Computed values

Q: What does r2SCAN with HSE06 band edges give for P on Si's site in Ag2ZnSiSe4 (I-4) (in the growth that favours it most)?
A: The formation energy at the VBM for charge state +1 is -0.17 eV, the formation energy at the VBM for charge state 0 is 1.25 eV and the formation energy at the VBM for charge state -1 is 2.90 eV.